Calculated properties

crystal; system; functional; remark; maximum energy along the proposed reaction path, relative to the adsorbed reactant [eV]; highest energy on the proposed pathway, relative to the vapor-phase reactant [eV]
the reaction MoO2(acac)2* → MoO2(acac)* + acac* on Mo(111); acac: acetylacetonate; RPBE//rev-vdW-DF2; no saddle, as the path falls straight to the products; 0.00; -3.30